DFT results

Crystal & System & Theory & H-O distance (new bond in the first product) [Å] & H-O Mayer bond order (new bond in the first product) \\
\hline
gas-phase reaction Hf(CH3O)(MeCp)2(CH3) + HOSiH2OSiH2OH → Hf(OSiH2OSiH2OH)(MeCp)2(CH3) + CH3OH & second reactant: a molecular model of a pair of neighbouring silanols; surface modeled: silica & ωB97X-D3(BJ) & 0.97 & 0.89 \\